First-principles data

[PET-OMat-S (machine-learned potential)] NiCoFe2B4 [Amm2, #38], (010)-plane biaxial strain: -0.5%: average volume per atom = 7.9 Å³/atom
[DFT (LDA)] CoAl2 [I41/amd, #141]: mean density of states in a window of roughly ±0.2 eV centred on E_F = 0.598 states/eV per atom
[rev-vdW-DF2] P2S7 [P-1, #2]: enthalpy of formation = -0.23 eV/atom
[HSE06+BSE] As2O3 [R3m, #160], -3% axial strain along [1-100] at fixed cross-section: binding energy of the lowest zero-momentum exciton = 0.913 eV, E_X (lowest bright state) = 4.090 eV, refractive index at 589 nm including excitonic effects = 2.008; vs lab value: unstrained As2O3 (phase not stated): refractive index = 1.755 (at 589 nm, cation coordination 3, mean if anisotropic)
[MACE-MPA-0 (machine-learned potential)] Ca2BiTaO6 [Fm-3m]: enthalpy of formation = -2.42 eV/atom
[MACE-MPA-0 (machine-learned potential)] AgSmS2 [R-3m]: average volume per atom = 22.3 Å³/atom
[r²SCAN0] CdO [P63mc, #186], at 4 gigapascals: computed VBM–CBM gap = 1.88 eV; vs lab value: CdO (Fm-3m) at ambient pressure: optical gap = 2.1 eV (mostly optical values, may exceed electronic gap)
[WC] Te [P3121, #152], +1.8% shear, axes [11-20] and [1-100]: ΔE vs. the undeformed cell = 0.714 meV atom⁻¹, stress in shear = 0.383 GPa
[rVV10] Na2H16SO12 [P-1, #2], (001)-plane biaxial strain: +1.5%: computed smallest direct gap = 4.816 eV
[DFT-PBEsol] MgAuB4 [P6/mmm]: mean density of states in a window of roughly ±0.2 eV centred on E_F = 0.299 states/eV per atom
[PBEsol+DMFT] Ni3CoV3Si5 [R3m, #160]: largest lasting magnetic moment of any d shell in the paramagnetic regime = 0.674 Bohr magnetons, largest instantaneous d-electron local moment = 2.029 Bohr magnetons, effective mass enhancement = 1.538
[TPSS] AgNb5 [Cmmm, #65], +1.6% [001] uniaxial strain: mean density of states in a window of roughly ±0.2 eV centred on E_F = 0.956 states/eV per atom
[EAM (force field)] AlNi5 [Pmmn, #59]: B_0 = 141 GPa
[PET-OMat-S (machine-learned potential)] SnGe5C2 [Pmm2]: lowest zone-center optical phonon frequency (negative if imaginary) = 82.30 1/cm
[PET-OMat-S (machine-learned potential)] NiOsSc2 [P4/mmm, #123]: stiffness matrix element C44 = 47.92 GPa, polycrystalline Poisson's ratio ν (Hill average) = 0.306, isotropic aggregate V_P = 4.810 km s⁻¹, v_t (polycrystal) = 2.544 km s⁻¹, Debye characteristic temperature from elastic data = 333.5 K
[DFT-PBEsol] Al3Cu2CoHfScLi [Pm, #6]: lowest zone-center optical phonon frequency (negative if imaginary) = 96.15 1/cm